We ran ωB97M-V/SMD//B3LYP-D4 on water attack on cluster-modeled InAs (In(OH)2(H2O)-AsH2) with In-As bond rupture in aqueous solution (no added explicit water, 1 mol L⁻¹ etchant, hydrolytic cleavage path) (remark: this method missed its lab check; the metal has fewer neighbors than in many solids, so may react far more easily than its film; the metal may hold too few waters; ωB97M-V's barriers on metals are below measured ones) and found that its gas-phase electronic part of the Gibbs energy barrier at 25 °C is 89.7 kJ/mol, its continuum solvation part of the Gibbs energy barrier at 25 °C is 4.9 kJ/mol, its zero-point part of the Gibbs energy barrier at 25 °C is -5.6 kJ/mol, its thermal enthalpy part of the Gibbs energy barrier at 25 °C is -4.6 kJ/mol and its entropic (-TΔS) part of the Gibbs energy barrier at 25 °C is 32.5 kJ/mol.
When the rupture of the silicon–silicon bond in a Si(SiH3)2F-SiH3 cluster representing silicon by HF together with H3O⁺ in aqueous medium (associative mechanism, 3 additional explicit waters, preformed etchant complex at 1 mol/L) is calculated with ωB97M-V/SMD//B3LYP-D4 (remark: this method missed its lab check), the gas-phase electronic part of the Gibbs energy barrier at 25 °C is 177.4 kJ/mol, the continuum solvation part of the Gibbs energy barrier at 25 °C is -114.0 kJ/mol, the zero-point part of the Gibbs energy barrier at 25 °C is 7.4 kJ/mol, the thermal enthalpy part of the Gibbs energy barrier at 25 °C is -0.8 kJ/mol and the entropic (-TΔS) part of the Gibbs energy barrier at 25 °C is 56.4 kJ/mol.
When aqueous Zr-O scission with F⁻ as the etching species (Zr(OH)F2-OZr(OH)3 cluster for ZrO2) (3 extra explicit H2O, [etchant] = 1 M, incoming ligand coordinates to the metal first) is calculated with ωB97M-V/SMD//B3LYP-D4 (remark: this method missed its lab check; the metal has fewer neighbors than in many solids, so may react far more easily than its film; the metal may hold too few waters; ωB97M-V's barriers on metals are below measured ones; forms with a further bridge, which can be much lower, were left out), the gas-phase electronic part of the Gibbs energy barrier at 25 °C is 52.0 kJ/mol, the continuum solvation part of the Gibbs energy barrier at 25 °C is 3.6 kJ/mol, the zero-point part of the Gibbs energy barrier at 25 °C is 3.3 kJ/mol, the thermal enthalpy part of the Gibbs energy barrier at 25 °C is -2.8 kJ/mol and the entropic (-TΔS) part of the Gibbs energy barrier at 25 °C is 7.3 kJ/mol.
When the Si–O bond-breaking reaction of Si(OSiH3)F2-OSiH3 (SiO2 cluster model) in water with NH2OH as the O-nucleophile (associative attack at 1 molar etchant, with 3 more water molecules included explicitly) is calculated with ωB97M-V/SMD//B3LYP-D4 (remark: this method missed its lab check), the gas-phase electronic part of the Gibbs energy barrier at 25 °C is 46.2 kJ/mol, the continuum solvation part of the Gibbs energy barrier at 25 °C is -72.4 kJ/mol, the zero-point part of the Gibbs energy barrier at 25 °C is 6.5 kJ/mol, the thermal enthalpy part of the Gibbs energy barrier at 25 °C is -9.4 kJ/mol and the entropic (-TΔS) part of the Gibbs energy barrier at 25 °C is 78.7 kJ/mol.
We ran ωB97M-V/SMD//B3LYP-D4 on the oxidative attack of Br2 on the Zn–Te bond of the Zn(OH)(H2O)2–TeH cluster model of ZnTe in water (with 3 extra water molecules treated explicitly, 1 mol L⁻¹ etchant, oxidation via a multistep mechanism) (remark: this method missed its lab check; the metal has fewer neighbors than in many solids, so may react far more easily than its film; the metal may hold too few waters; ωB97M-V's barriers on metals are below measured ones) and found that its gas-phase electronic part of the Gibbs energy barrier at 25 °C is -161.0 kJ/mol, its continuum solvation part of the Gibbs energy barrier at 25 °C is 97.6 kJ/mol, its zero-point part of the Gibbs energy barrier at 25 °C is 11.3 kJ/mol, its thermal enthalpy part of the Gibbs energy barrier at 25 °C is -7.6 kJ/mol and its entropic (-TΔS) part of the Gibbs energy barrier at 25 °C is 74.9 kJ/mol.
When the aqueous cleavage of the Sn-O bond of Sn(OH)3-OGa(OH)2(H2O) (a cluster model of an oxide of In, Ga, Zn or Sn, such as IGZO or ITO) by HF (3 extra explicit H2O, [etchant] = 1 M, incoming ligand coordinates to the metal first) is calculated with ωB97M-V/SMD//B3LYP-D4 (remark: this method missed its lab check; the metal has fewer neighbors than in many solids, so may react far more easily than its film; the metal may hold too few waters; ωB97M-V's barriers on metals are below measured ones; forms with a further bridge, which can be much lower, were left out), the gas-phase electronic part of the Gibbs energy barrier at 25 °C is 72.7 kJ/mol, the continuum solvation part of the Gibbs energy barrier at 25 °C is -20.3 kJ/mol, the zero-point part of the Gibbs energy barrier at 25 °C is -1.3 kJ/mol, the thermal enthalpy part of the Gibbs energy barrier at 25 °C is -1.5 kJ/mol and the entropic (-TΔS) part of the Gibbs energy barrier at 25 °C is 2.4 kJ/mol.
We ran ωB97M-V/SMD//B3LYP-D4 on the aqueous cleavage of the Ge-Ge bond of Ge(GeH3)(OH)2-GeH3 (a cluster model of germanium) by OH⁻ (2 further explicit waters, etchant at 1 mol/L, associative path) (remark: this method missed its lab check; ωB97M-V's barriers for Ge and SiGe are far above those from measured etch rates) and found that its gas-phase electronic part of the Gibbs energy barrier at 25 °C is 41.0 kJ/mol, its continuum solvation part of the Gibbs energy barrier at 25 °C is 28.0 kJ/mol, its zero-point part of the Gibbs energy barrier at 25 °C is -11.8 kJ/mol, its thermal enthalpy part of the Gibbs energy barrier at 25 °C is -4.0 kJ/mol and its entropic (-TΔS) part of the Gibbs energy barrier at 25 °C is 8.8 kJ/mol.
We ran ωB97M-V/SMD//B3LYP-D4 on Si(SiH3)(OH)2-H + F⁻ + NH4⁺ (aq), Si-H bond cleavage (Si cluster) (associative mechanism, 3 additional explicit waters, preformed etchant complex at 1 mol/L) (remark: this method missed its lab check) and found that its gas-phase electronic part of the Gibbs energy barrier at 25 °C is -28.6 kJ/mol, its continuum solvation part of the Gibbs energy barrier at 25 °C is 42.7 kJ/mol, its zero-point part of the Gibbs energy barrier at 25 °C is -4.2 kJ/mol, its thermal enthalpy part of the Gibbs energy barrier at 25 °C is -1.3 kJ/mol and its entropic (-TΔS) part of the Gibbs energy barrier at 25 °C is 55.5 kJ/mol.
We ran ωB97M-V/SMD//B3LYP-D4 on the aqueous cleavage of the Sn-O bond of Sn(CH3)2(OH)-OSn(OH)2CH3 (a cluster model of a tin-oxo resist) by HF2⁻ (3 extra explicit H2O, [etchant] = 1 M, incoming ligand coordinates to the metal first) (remark: this method missed its lab check; the metal has fewer neighbors than in many solids, so may react far more easily than its film; the metal may hold too few waters; ωB97M-V's barriers on metals are below measured ones; forms with a further bridge, which can be much lower, were left out) and found that its gas-phase electronic part of the Gibbs energy barrier at 25 °C is 35.1 kJ/mol, its continuum solvation part of the Gibbs energy barrier at 25 °C is 13.1 kJ/mol, its zero-point part of the Gibbs energy barrier at 25 °C is -10.1 kJ/mol, its thermal enthalpy part of the Gibbs energy barrier at 25 °C is -4.4 kJ/mol and its entropic (-TΔS) part of the Gibbs energy barrier at 25 °C is 9.6 kJ/mol.
When Si-O bond breaking by the H3PO4/H3O⁺ pair in the water-solvated Si(OSiH3)2(CH3)-OSiH3 cluster model of a low-dielectric-constant organosilicate (direct mechanism with no adduct intermediate, 3 additional explicit waters, preformed etchant complex at 1 mol/L) is calculated with ωB97M-V/SMD//B3LYP-D4 (remark: this method missed its lab check), the gas-phase electronic part of the Gibbs energy barrier at 25 °C is 11.5 kJ/mol, the continuum solvation part of the Gibbs energy barrier at 25 °C is -2.8 kJ/mol, the zero-point part of the Gibbs energy barrier at 25 °C is 6.8 kJ/mol and the thermal enthalpy part of the Gibbs energy barrier at 25 °C is -2.1 kJ/mol.
We ran ωB97M-V/SMD//B3LYP-D4 on the aqueous oxidation of the Si-P bond of Si(OH)3-PH2 (a cluster model of phosphorus-doped silicon) by HO2⁻ (with 3 extra water molecules treated explicitly, 1 mol L⁻¹ etchant, oxidation via a multistep mechanism) (remark: this method missed its lab check) and found that its gas-phase electronic part of the Gibbs energy barrier at 25 °C is 113.8 kJ/mol, its continuum solvation part of the Gibbs energy barrier at 25 °C is -56.2 kJ/mol, its zero-point part of the Gibbs energy barrier at 25 °C is -9.8 kJ/mol, its thermal enthalpy part of the Gibbs energy barrier at 25 °C is 0.2 kJ/mol and its entropic (-TΔS) part of the Gibbs energy barrier at 25 °C is 2.8 kJ/mol.
When the aqueous cleavage of the Al-O bond of Al(OH)2(H2O)-OAl(OH)2(H2O) (a cluster model of Al2O3) by HBr (3 further explicit waters, etchant at 1 mol/L, its parts already together, direct path with no adduct) is calculated with ωB97M-V/SMD//B3LYP-D4 (remark: this method missed its lab check; the metal has fewer neighbors than in many solids, so may react far more easily than its film; the metal may hold too few waters; ωB97M-V's barriers on metals are below measured ones; forms with a further bridge, which can be much lower, were left out), the gas-phase electronic part of the Gibbs energy barrier at 25 °C is 74.7 kJ/mol, the continuum solvation part of the Gibbs energy barrier at 25 °C is -5.8 kJ/mol, the zero-point part of the Gibbs energy barrier at 25 °C is -4.0 kJ/mol, the thermal enthalpy part of the Gibbs energy barrier at 25 °C is -0.4 kJ/mol and the entropic (-TΔS) part of the Gibbs energy barrier at 25 °C is 0.0 kJ/mol.
We ran ωB97M-V/SMD//B3LYP-D4 on the aqueous cleavage of the Si-O bond of Si(OH)3-OB(OH)2 (a cluster model of borosilicate glass) by HO2⁻ (keeping its O-O bond) (3 further explicit waters, etchant at 1 mol/L, associative path) (remark: this method missed its lab check) and found that its gas-phase electronic part of the Gibbs energy barrier at 25 °C is 55.2 kJ/mol, its continuum solvation part of the Gibbs energy barrier at 25 °C is -1.5 kJ/mol, its zero-point part of the Gibbs energy barrier at 25 °C is -3.2 kJ/mol, its thermal enthalpy part of the Gibbs energy barrier at 25 °C is -1.1 kJ/mol and its entropic (-TΔS) part of the Gibbs energy barrier at 25 °C is 1.9 kJ/mol.
When the oxidation of the Si-Si bond in the SiH3-SiH3 cluster (a model for silicon) by H2SO5 in aqueous medium (3 additional explicit water molecules, 1 M preassociated etchant, single-step oxidation) is calculated with ωB97M-V/SMD//B3LYP-D4 (remark: this method missed its lab check), the gas-phase electronic part of the Gibbs energy barrier at 25 °C is 196.4 kJ/mol, the continuum solvation part of the Gibbs energy barrier at 25 °C is -102.7 kJ/mol, the zero-point part of the Gibbs energy barrier at 25 °C is -5.4 kJ/mol, the thermal enthalpy part of the Gibbs energy barrier at 25 °C is 0.5 kJ/mol and the entropic (-TΔS) part of the Gibbs energy barrier at 25 °C is 46.3 kJ/mol.
We ran ωB97M-V/SMD//B3LYP-D4 on the aqueous cleavage of the Ge-H bond of GeH3-H by water (helped by H3PO4) (3 further explicit waters, etchant at 1 mol/L, direct path with no adduct) (remark: this method missed its lab check; ωB97M-V's barriers for Ge and SiGe are far above those from measured etch rates) and found that its gas-phase electronic part of the Gibbs energy barrier at 25 °C is 250.2 kJ/mol, its continuum solvation part of the Gibbs energy barrier at 25 °C is -137.2 kJ/mol, its zero-point part of the Gibbs energy barrier at 25 °C is 5.5 kJ/mol, its thermal enthalpy part of the Gibbs energy barrier at 25 °C is 0.1 kJ/mol and its entropic (-TΔS) part of the Gibbs energy barrier at 25 °C is 41.5 kJ/mol.
We ran ωB97M-V/SMD//B3LYP-D4 on H2PO4⁻-mediated Si–N bond scission in the SiCN model cluster Si(CH3)(NH2)2-NHSiH3 in water (associative attack at 1 molar etchant, with 3 more water molecules included explicitly) (remark: this method missed its lab check; probably overstates the barrier, as another protonated group would leave first; ωB97M-V's Si-N barriers are far below those from measured etch rates) and found that its gas-phase electronic part of the Gibbs energy barrier at 25 °C is 59.5 kJ/mol, its continuum solvation part of the Gibbs energy barrier at 25 °C is -18.1 kJ/mol, its zero-point part of the Gibbs energy barrier at 25 °C is -3.9 kJ/mol, its thermal enthalpy part of the Gibbs energy barrier at 25 °C is -2.1 kJ/mol and its entropic (-TΔS) part of the Gibbs energy barrier at 25 °C is 3.4 kJ/mol.